Compound & Symmetry & System & Functional & Remark & Result \\
\hline
Ir(C2H4)2(acac) adsorbed on Ir(111) precovered with 2.5 acac per nm² & - & 1.61 nm² cell, acac: acetylacetonate & rev-vdW-DF2 & - & longest Ir-C bond length in the adsorbate 2.12 Å; longest C-C bond length in the adsorbate 1.51 Å; Ir–O bond length in the adsorbate 2.05 Å; longest C-O bond length in the adsorbate 1.29 Å \\
amorphous In-Zn-O with In:Zn = 2:1 & - & O atom (bonded to 4 In at 2.09 to 2.28 Å), defect-free, quenched sample 6 & DFT (r2SCAN) & such values missed their lab check; a learned potential made the glass & ¹⁷O quadrupole coupling constant (C_Q) -2.39 MHz; quadrupolar asymmetry parameter ηQ 0.79 \\
hafnium(IV) oxide & Pca2₁, orthorhombic & N–Al defect pair (N_{O}–Al_{Hf}), charge +1, spin 1/2, on the O site with 3 Hf at a mean 2.10 Å, about C1 symmetry, nucleus: Hf with 6 O at 2.03 to 2.20 Å and 1 N at 2.34 Å, 2.34 Å from the atom with the most spin & PBEsol on HSE06 geometries & the electron may be partly the host's own; the isotropic part lacks core polarization & isotropic component of the ¹⁷⁷Hf hyperfine tensor -12.9 MHz; dipolar ¹⁷⁷Hf hyperfine coupling constant T (A∥ = a_iso + 2T) -0.45 MHz \\
Si0.5Ge0.5(100)-(2×1), with one H on each dimer atom, then modified (added O: 19.6 per nm²) & - & recoil ejection of H from the surface, kick along the outward normal to the H atom, which has 1 H-O bond to the surface and lies 0.63 Å below the highest atom, 1.22 nm² cell at 0 K & PBEsol on r2SCAN geometries & not checked against measurements & vertical dissociation energy for removing a neutral hydrogen atom at fixed geometry 5.18 eV \\
(101)-oriented alpha-cristobalite SiO₂ with a silanol number of 4.9 OH/nm2 (all single silanols) & - & reaction O-AlMeCl* + NH3 → O-AlMe(NH2)* + HCl (co-reactant's ligand exchange; following O-H* + AlMe2Cl → O-AlMeCl* + CH4; the grafted Al is bonded to one O and one OH of the surface), 1.63 nm² cell & r2SCAN+rVV10 & - & theoretical energy gap of the unreacted thin slab including surface states 5.51 eV \\
baddeleyite (zirconium(IV) oxide) & - & Hf–F defect pair (Hf_{Zr}–F_{O}), charge 0, spin 1/2, on the O site with 3 Zr at a mean 2.09 Å, about C1 symmetry, nucleus: F with 1 Hf at 2.12 Å and 2 Zr at 2.23 to 2.29 Å, part of the defect, 2.23 Å from the atom with the most spin & hybrid DFT (HSE06) & in a test radical the isotropic part was over 25% off the all-electron value & ¹⁹F isotropic hyperfine interaction A_iso 19.8 MHz; ¹⁹F axial hyperfine parameter (A∥ − a_iso)/2 23.3 MHz \\
Pt & Fm-3m & open step along [11-2] on the (111) surface, unreconstructed, one layer high, from the vicinal (354) surface with terraces 11.1 Å wide, for the Pt atom with 6 neighbours within 3.32 Å & DFT-PBEsol & - & outward displacement from the bulk position normal to the vicinal surface -0.22 Å; mean bond strain with respect to the bulk crystal -3.8 %; occupied d-band center relative to the Fermi level -2.54 eV \\
w-aluminium nitride & - & C–Be defect pair (C_{N}–Be_{Al}), charge +1, spin 1/2, about Cs symmetry, nucleus: Al with 4 N at 1.87 to 2.02 Å, 3.0 Å from the atom with the most spin, mean of 2 alike & hybrid DFT (HSE06) & this charge is never the stable one; the isotropic part lacks core polarization & smallest-magnitude principal value of the ²⁷Al hyperfine tensor 27.2 MHz; ²⁷Al principal hyperfine constant Aii (middle in magnitude) 27.9 MHz; aluminum-27 A-tensor principal value with the largest magnitude 38.9 MHz \\
defect complex of an oxygen vacancy and an added hydrogen atom near the a-La₂O₃/a-HfO₂ heterointerface & - & 0.5 Å into the amorphous HfO2 from interface 1 & hybrid DFT (HSE06) & one site in one model; a lower structure may be missing; the passivant doesn't stay bonded at the defect; includes a wider rearrangement of the stack; not checked against measurements & passivation energy with respect to molecular H₂ for EF at midgap of amorphous La₂O₃ (exothermic < 0) -0.69 eV \\
amorphous In-Ga-O with In:Ga = 3:1 & - & O atom (bonded to 3 In and 1 Ga; 3.40 Å from the defect) at interstitial H (charge +1; as a hydroxyl; nearest metals In at 2.5 Å, In at 2.7 Å, In at 2.9 Å, In at 3.2 Å and In at 3.3 Å) & HSE06 on r2SCAN geometries & such values missed their lab check; a learned potential made the glass & ¹⁷O quadrupole coupling constant (C_Q) 3.62 MHz \\
reaction Ni(CH3C(O)CHC(CH2)O)* → Ni* + CH3C(O)CHC(CH2)O* on Ni/Si-terminated NiSi(010) (axes b < a < c) & - & - & optB88-vdW//rev-vdW-DF2 & the same calculation in rev-vdW-DF2 missed its lab check & activation energy (Ea) relative to the adsorbed reactant state 0.19 eV \\
single Cu adatom on a 1-ML pseudomorphic Ru overlayer on Mo(110) & - & - & transition-state theory on PBEsol with r2SCAN+rVV10's prefactor & not checked against measurements; probably depends on the cell's size; the added element's arrangement is assumed; the prefactor is assumed, and may be tenfold off & k_hop,2 per path, second-easiest direction (T = 25 °C) 380 s⁻¹; k_hop,2 per path, second-easiest direction (T = 100 °C) 39000 s⁻¹; k_hop,2 per path, second-easiest direction (T = 250 °C) 7.7e+06 s⁻¹; k_hop,2 per path, second-easiest direction (T = 400 °C) 1.4e+08 s⁻¹ \\